First-principles data

## Mo4Ta (space group R-3m, #166)
DFT-r2SCAN results
density: 11.70 g/cm³
mean distance to the nearest neighbour: 2.729 Å
lattice constant a: 4.493 Å
lattice constant c: 13.75 Å
mean distance from the Ta site to its 14 nearest neighbours: 2.933 Å

## Zr2Se (space group P63/mmc), +1.5% biaxial strain in the (11-20) plane, other dimensions held
DFT-PBEsol results
lowest optical phonon at the zone centre (negative if imaginary): 76.61 cm⁻¹

## Ag4S3O3 (space group P1)
DFT-r2SCAN results
theoretical smallest direct gap: 0.323 eV

## Nb4N2PAs (space group P-6m2, #187)
DFT-PBEsol results
volume: 13.5 Å³/atom

## RuV3 (space group Immm, #71)
DFT-r2SCAN results
volume: 13.2 Å³/atom

## Mg3GeO (space group Imma, #74)
rev-vdW-DF2 results
density of states within about 0.4 eV of the Fermi level: 0.088 states/eV per atom

## Al2InP2Sb (space group I-4m2, #119), P = 8 GPa
DFT-PBEsol results
lowest optical phonon at the zone centre (negative if imaginary): 52.65 cm⁻¹
mean lattice thermal conductivity at 300 K: 15.01 W/(m K)
lattice thermal conductivity across the c axis at 300 K: 17.14 W/(m K)
mean lattice thermal conductivity at 300 K with a single isotope of each element: 15.09 W/(m K)

## BaGa2B2O7 (space group R32)
MGGAC results
mean electron effective mass: 0.57 m_e

## AlRh2Si2 (space group P-3m1, #164)
HISS results
bulk modulus: 206 GPa

## MgPb2Sn2Se5 (space group R3m)
DFT-r2SCAN results
theoretical band gap: 0.15 eV

## TiIr6Rh (space group Fm-3m)
PET-OMat-S (machine-learned potential) results
longitudinal speed of sound in a polycrystal: 5.327 km/s
transverse speed of sound in a polycrystal: 3.049 km/s
elastic Debye temperature: 413.7 K

## LuSc2F9 (space group R-3)
PET-MAD-S 1.6 (machine-learned potential) results
volume: 12.6 Å³/atom

## LiNa2Sb (space group Fm-3m, #225)
DFT-HSE06 results
volume: 24.4 Å³/atom

## AlAg8 (space group I4/mmm, #139), ε_biax = -3% in the (110) plane
DFT-r2SCAN results
strain normal to the (110) plane: 4.511 %

## hexagonal-diamond Ge, shear strain of +1.5% between the [0001] and [11-20] directions
GFN1-xTB (tight binding) results
lowest optical phonon at the zone centre (negative if imaginary): 48.62 cm⁻¹

## chalcostibite CuSbS2 (space group Pnma, #62), uniaxially strained by -0.5% along [001]
GW (G0W0@r²SCAN) results
theoretical band gap: 1.11 eV
expt.: unstrained CuSbS2 (Pnma): band gap = 1.5 eV (approximate)

## Y4AuZn (space group P4/mmm)
DFT-PBEsol results
density of states within about 0.2 eV of the Fermi level: 1.521 states/eV per atom

## SnRhSr (space group P4/nmm, #129)
DFT-r2SCAN results
formation energy: -0.68 eV/atom

## VNbB8 (space group C2/m, #12)
DFT (LDA) results
volume: 8.3 Å³/atom

## CoIr3Sb4Se4 (space group R3)
DFT-PBEsol results
volume: 19.2 Å³/atom

## Sn3PtS8 (space group R-3m, #166)
DFT-r2SCAN results
hole mass (harmonic mean over directions): 1.166 m_e

## InPd2Au (space group P4/mmm, #123)
PET-MAD-S 1.6 (machine-learned potential) results
bulk modulus: 124 GPa

## 1T-VSe2 (space group P-3m1, #164), uniaxially strained by -2% along [0001]
HSE06+D3(BJ) results
net magnetic moment: 0.34 μB/atom

## CrB4 (space group Immm, #71), ε_biax = +1.6% in the (001) plane
DFT-PBEsol results
lowest optical phonon at the zone centre (negative if imaginary): 364.0 cm⁻¹